Calculations on the band of the rock of CH3 bonded to N (mixed with the antisymmetric N-C stretch of CH3 bonded to N; the lower in wavenumber of 2 such; 10 modes per cell) at the reacting site after the step N-H* + Hf(NMe2)4 → N-Hf(NMe2)3* + HNMe2 on β-Si3N4(0001) with 6.0 NH2 and 6.0 NH per nm² (1.5 nm² cell) with r²SCAN+rVV10 (remark: not checked against measurements; the product may have lower forms) yield an I_IR per cell (E ⊥ surface) of 5.5 km/mol.

Calculations on the band of the bend of OH bonded to Hf and Zr (the higher in wavenumber of 2 such; one mode per cell) at the reacting site after the step O-H* + ZrCl4 → O-ZrCl3* + HCl on hydroxylated m-HfO2(-111) surface (OH coverage: 2.3 nm⁻² terminal, 2.3 nm⁻² bridging) (1.3 nm² cell) with rev-vdW-DF2 (remark: not checked against measurements; the product may have lower forms) yield an I_IR per cell (E ⊥ surface) of 62 km/mol.

With PBEsol, we obtain for the band of the rock of CH3 bonded to C (mixed with the rock of CH2 bonded to C and O; the 3rd highest in wavenumber of 3 such; one mode per cell) at the reacting site after the step O-H* + SiMe3(OEt) → O-SiMe2(OEt)* + CH4 on a-SiO2 (4.1 OH/nm²) (1.5 nm² cell) (remark: not checked against measurements; one small patch, and a learned potential made the glass; the product may have lower forms) an I_IR per cell (E ⊥ surface) of 0.4 km/mol.

With rev-vdW-DF2, we obtain for the band of the in-plane vibration of H bonded to three Ru (the 3rd highest in wavenumber of 3 such; 2 modes per cell) at the reacting site after the step SiH2Cl* → SiH2* + Cl* (earlier: SiH2Cl2 dissociates at its bond to Cl) on Ru(0001) (clean) (1.0 nm² cell) (remark: not checked against measurements; two H had left the Si atom beforehand, which the equation doesn't show; the product may have lower forms) an I_IR per cell (E ⊥ surface) of 0.2 km/mol.